amorphous In80Al13Zn7 oxide was studied in r2SCAN+rVV10 (remark: a learned potential made the glass; this method failed its lab check; its conductivities tend to be low), where its Allen-Feldman thermal conductivity (600 K) equals 0.900 W/(m K).
Within r2SCAN+rVV10, non-crystalline Se0.53Sb0.47 (remark: a learned potential made the glass) is found to have an electronic dielectric constant of 12.3 and a static dielectric constant of 33.8.